* rhombohedral La$_{2}$Si$_{2}$Te in R-3m: r²SCAN phonon-limited basal-plane resistivity at 300 K 22.87 uOhm cm, phonon-limited electrical resistivity ρ$_{c}$ at 300 K 572.6 uOhm cm, electron-phonon coupling strength λ 0.571, electronic mean free path at T = 300 K 5.978 nm
* tetragonal CaAuAl in P4/nmm: r²SCAN phonon-limited basal-plane resistivity at 300 K 10.58 uOhm cm, phonon-limited electrical resistivity ρ$_{c}$ at 300 K 68.61 uOhm cm, electron-phonon coupling strength λ 0.390, electronic mean free path at T = 300 K 9.041 nm
* tetragonal WAl in P4/nmm: PBEsol phonon-limited basal-plane resistivity at 300 K 12.02 uOhm cm, phonon-limited electrical resistivity ρ$_{c}$ at 300 K 29.96 uOhm cm, electron-phonon coupling strength λ 0.291, electronic mean free path at T = 300 K 9.869 nm
* tetragonal TaIr in I4$_{1}$/amd: r²SCAN phonon-limited basal-plane resistivity at 300 K 25.76 uOhm cm, phonon-limited electrical resistivity ρ$_{c}$ at 300 K 30.17 uOhm cm, electron-phonon coupling strength λ 0.646, electronic mean free path at T = 300 K 5.384 nm
* Sc2P in P4/nmm, on the lattice of Sc2As: PBEsol phonon-limited basal-plane resistivity at 300 K 32.17 uOhm cm, phonon-limited electrical resistivity ρ$_{c}$ at 300 K 232.1 uOhm cm, electron-phonon coupling strength λ 0.331, electronic mean free path at T = 300 K 3.715 nm
* TaTiMo4 in P-3m1: r²SCAN phonon-limited basal-plane resistivity at 300 K 10.42 uOhm cm, phonon-limited electrical resistivity ρ$_{c}$ at 300 K 10.45 uOhm cm, electron-phonon coupling strength λ 0.383, electronic mean free path at T = 300 K 8.162 nm
* Au2In2SnSb in R3m: r²SCAN phonon-limited basal-plane resistivity at 300 K 19.51 uOhm cm, phonon-limited electrical resistivity ρ$_{c}$ at 300 K 22.46 uOhm cm, electron-phonon coupling strength λ 0.567, electronic mean free path at T = 300 K 7.849 nm
* PdInSn in P42/mmc: r²SCAN phonon-limited basal-plane resistivity at 300 K 10.16 uOhm cm, phonon-limited electrical resistivity ρ$_{c}$ at 300 K 11.10 uOhm cm, electron-phonon coupling strength λ 0.377, electronic mean free path at T = 300 K 13.49 nm
* tetragonal ScTe in P4/nmm: PBEsol phonon-limited basal-plane resistivity at 300 K 27.57 uOhm cm, phonon-limited electrical resistivity ρ$_{c}$ at 300 K 126.1 uOhm cm, electron-phonon coupling strength λ 0.429, electronic mean free path at T = 300 K 4.617 nm
* tetragonal W$_{3}$TaSi$_{8}$ in P4/mmm: r²SCAN phonon-limited basal-plane resistivity at 300 K 15.74 uOhm cm, phonon-limited electrical resistivity ρ$_{c}$ at 300 K 35.54 uOhm cm, electron-phonon coupling strength λ 0.198, electronic mean free path at T = 300 K 18.04 nm
* tetragonal Hf$_{2}$As$_{3}$S in P4mm: r²SCAN phonon-limited basal-plane resistivity at 300 K 13.06 uOhm cm, phonon-limited electrical resistivity ρ$_{c}$ at 300 K 324.5 uOhm cm, electron-phonon coupling strength λ 0.373, electronic mean free path at T = 300 K 10.84 nm
* WNi2Ag in P4/mmm: r²SCAN phonon-limited basal-plane resistivity at 300 K 11.03 uOhm cm, phonon-limited electrical resistivity ρ$_{c}$ at 300 K 11.78 uOhm cm, electron-phonon coupling strength λ 0.285, electronic mean free path at T = 300 K 8.943 nm
* hexagonal Mo$_{3}$AsP$_{2}$ in P-6m2: r²SCAN phonon-limited basal-plane resistivity at 300 K 14.36 uOhm cm, phonon-limited electrical resistivity ρ$_{c}$ at 300 K 10.77 uOhm cm, electron-phonon coupling strength λ 0.288, electronic mean free path at T = 300 K 9.277 nm
* rhombohedral GaP$_{3}$ in R-3m: PBEsol phonon-limited basal-plane resistivity at 300 K 66.71 uOhm cm, phonon-limited electrical resistivity ρ$_{c}$ at 300 K 74.80 uOhm cm, electron-phonon coupling strength λ 0.433, electronic mean free path at T = 300 K 5.889 nm
* rhombohedral ZnAu in R-3m, 4:4 superlattice: r²SCAN phonon-limited basal-plane resistivity at 300 K 8.531 uOhm cm, phonon-limited electrical resistivity ρ$_{c}$ at 300 K 14.83 uOhm cm, electron-phonon coupling strength λ 0.643, electronic mean free path at T = 300 K 10.57 nm; vs observed: ZnAu (Pm-3m): resistivity = 7.9 μΩ cm (298 K)
* hexagonal TiNb$_{2}$AlC$_{2}$ in P6$_{3}$/mmc: r²SCAN phonon-limited basal-plane resistivity at 300 K 15.78 uOhm cm, phonon-limited electrical resistivity ρ$_{c}$ at 300 K 60.25 uOhm cm, electron-phonon coupling strength λ 0.275, electronic mean free path at T = 300 K 9.544 nm
* tetragonal MgSc$_{3}$Cu$_{2}$ in P4/mmm, in the unit cell of MgSc$_{3}$Ru$_{2}$: PBEsol phonon-limited basal-plane resistivity at 300 K 30.40 uOhm cm, phonon-limited electrical resistivity ρ$_{c}$ at 300 K 43.43 uOhm cm, electron-phonon coupling strength λ 0.400, electronic mean free path at T = 300 K 4.643 nm
* Ta4Nb5 in P-3m1: r²SCAN phonon-limited basal-plane resistivity at 300 K 23.65 uOhm cm, phonon-limited electrical resistivity ρ$_{c}$ at 300 K 23.82 uOhm cm, electron-phonon coupling strength λ 1.231, electronic mean free path at T = 300 K 2.373 nm
* tetragonal MoGaSb in I4mm: PBEsol (remark: doubtful) phonon-limited basal-plane resistivity at 300 K 43.57 uOhm cm, phonon-limited electrical resistivity ρ$_{c}$ at 300 K 35.76 uOhm cm, electron-phonon coupling strength λ 0.127, electronic mean free path at T = 300 K 15.98 nm
* trigonal BaYPd$_{2}$P$_{2}$ in P-3m1: r²SCAN phonon-limited basal-plane resistivity at 300 K 14.27 uOhm cm, phonon-limited electrical resistivity ρ$_{c}$ at 300 K 1025 uOhm cm, electron-phonon coupling strength λ 0.269, electronic mean free path at T = 300 K 12.88 nm
* tetragonal Pd$_{5}$Ag in P4/mmm: r²SCAN phonon-limited basal-plane resistivity at 300 K 11.67 uOhm cm, phonon-limited electrical resistivity ρ$_{c}$ at 300 K 15.26 uOhm cm, electron-phonon coupling strength λ 0.328, electronic mean free path at T = 300 K 9.817 nm
* hexagonal AgZr$_{6}$Sn in P-6m2: PBEsol (remark: doubtful) phonon-limited basal-plane resistivity at 300 K 134.5 uOhm cm, phonon-limited electrical resistivity ρ$_{c}$ at 300 K 183.3 uOhm cm, electron-phonon coupling strength λ 0.787, electronic mean free path at T = 300 K 1.454 nm
* rhombohedral LaHfP$_{2}$ in R-3m, in the unit cell of SrHfP$_{2}$: r²SCAN phonon-limited basal-plane resistivity at 300 K 20.13 uOhm cm, phonon-limited electrical resistivity ρ$_{c}$ at 300 K 22.88 uOhm cm, electron-phonon coupling strength λ 0.350, electronic mean free path at T = 300 K 7.882 nm
* tetragonal Hf$_{2}$SnAs$_{3}$ in P-4m2, in the unit cell of Hf$_{2}$GeAs$_{3}$: PBEsol phonon-limited basal-plane resistivity at 300 K 16.75 uOhm cm, phonon-limited electrical resistivity ρ$_{c}$ at 300 K 94.51 uOhm cm, electron-phonon coupling strength λ 0.365, electronic mean free path at T = 300 K 9.855 nm